{"formula": "GaN (gallium mononitride)", "case": "(Li_i + Fe_Ga) complex, charge +1, spin 5/2, about Cs symmetry, nucleus: Ga with 4 N at 1.94 to 1.95 Å, 3.2 Å from the atom with the most spin, mean of 2 alike", "xc": "DD-PBE0 on HSE06 geometries", "⁶⁹Ga quadrupolar coupling constant CQ [MHz]": -2.59, "spin density integrated over the atom's Voronoi cell [electrons]": 0.010}
{"formula": "β-Ga₂O₃", "sg": "C2/m", "case": "substitutional Tc on the Ga site, charge +2, spin 1, on the Ga site with 6 O at a mean 2.00 Å, about C1 symmetry, nucleus: Ga with 6 O at 1.91 to 2.16 Å, 3.13 Å from the atom with the most spin", "xc": "r2SCAN on HSE06 geometries", "⁶⁹Ga quadrupolar coupling constant CQ [MHz]": 20.1, "spin density integrated over the atom's Voronoi cell [electrons]": 0.012}